the gas-phase dissociative ionization e⁻ + SbOBr → SbBr + O⁺ + 2 e⁻ by B2GP-PLYP-D3(BJ)//ωB97X-D3(BJ) (remark: not checked against measurements) => thermochemical threshold at 0 K 18.12 eV
capture of a free electron by vapor-phase TaCl₄(NH₂) with dissociation to TaCl₄⁻ + NH₂ by r2SCAN-D4//ωB97X-D3(BJ) (remark: not checked against measurements; a ground state's spin is unsure) => thermochemical threshold at 0 K 1.91 eV
gas-phase dissociative ionization e⁻ + GeCl3(OEt) → GeCl3⁺ + OEt + 2 e⁻ by PBE0-D3(BJ)//ωB97X-D3(BJ) (remark: not checked against measurements; a structure keeps a stray imaginary mode) => thermochemical threshold at 0 K 11.93 eV
gas-phase dissociative ionization e⁻ + TaF5(NHMe2) → TaF4(NHMe2)⁺ + F + 2 e⁻ by B2GP-PLYP-D3(BJ)//ωB97X-D3(BJ) (remark: not checked against measurements) => thermochemical threshold at 0 K 12.51 eV
H⁻ formation from gaseous MoH(CO)₅ by electron-induced ion-pair dissociation, leaving Mo(CO)₅⁺ by B2GP-PLYP-D3(BJ)//ωB97X-D3(BJ) (remark: not checked against measurements) => thermochemical threshold at 0 K 9.27 eV
gas-phase ion-pair formation e⁻ + SnCl2(PMe3) → SnCl2⁻ + PMe3⁺ + e⁻ by ωB97M-V//ωB97X-D3(BJ) (remark: not checked against measurements) => thermochemical threshold at 0 K 7.27 eV
dissociative electron attachment to gas-phase HfCl₃(OSiH₃) forming SiH₃O⁻ and HfCl₃ by CCSD(T)//ωB97X-D3(BJ) (remark: not checked against measurements) => thermochemical threshold at 0 K 2.92 eV
the gas-phase dissociative ionization e⁻ + AsF2Cl → AsF2 + Cl⁺ + 2 e⁻ by ωB97M-V//ωB97X-D3(BJ) (remark: not checked against measurements) => thermochemical threshold at 0 K 16.46 eV
the gas-phase ion-pair formation e⁻ + GeBr4 → GeBr3⁺ + Br⁻ + e⁻ by CCSD(T)//ωB97X-D3(BJ) (remark: not checked against measurements) => thermochemical threshold at 0 K 7.89 eV
the gas-phase dissociative ionization e⁻ + GeMeF3 → GeMeF2⁺ + F + 2 e⁻ by CCSD(T)//ωB97X-D3(BJ) (remark: not checked against measurements) => thermochemical threshold at 0 K 13.88 eV
the gas-phase dissociative ionization e⁻ + BHI2 → BI2 + H⁺ + 2 e⁻ by PBE0-D3(BJ)//ωB97X-D3(BJ) (remark: not checked against measurements) => thermochemical threshold at 0 K 17.77 eV
the gas-phase dissociative electron attachment e⁻ + Si(CF3)Cl2 → SiCl2⁻ + CF3 by r2SCAN-D4//ωB97X-D3(BJ) (remark: not checked against measurements) => thermochemical threshold at 0 K 0.47 eV